Calculated properties

| compound | space group | system | method | remark | theoretical band gap [eV] | lab value |
|---|---|---|---|---|---|---|
| indium gallium zinc oxide InGaZnO₄ | R3m, no. 160 | at a pressure of 5 GPa | DFT-LDA | - | 1.40 | InGaZnO4 (R-3m) at ambient pressure: band gap 3.5 eV (single crystal) |
| Pb₃Ge₂S₃Se₂ | R3m, no. 160 | - | r2SCANh+SOC | doubtful: the cells may differ in a second way, such as a distortion that only some of them made, so their differences needn't come from the stated change | 0.85 | - |
| gold iridium selenide AuIrSe₂ | R-3m, no. 166 | lattice parameters set to AuIrS₂ values | DFT (PBEsol) | - | 0.68 | - |
| gallium aluminum phosphide Ga₃AlP₄ | Pmm2, no. 25 | - | HSE06 hybrid DFT | - | 2.28 | - |
| Li₃MoSe₃F₃ | R3, no. 146 | - | BEEF-vdW | - | 0.00 | - |
| CdMg4O5 | I-4m2 | +4.5% shear strain between [001] and [100] | DD-r2SCANH | - | 4.86 | - |
| intermetallic MgScPt | Cmcm, no. 63 | - | MN12-SX | - | 0.00 | - |
| AgTlSSe | I212121 | - | HISS+SOC | - | 0.52 | - |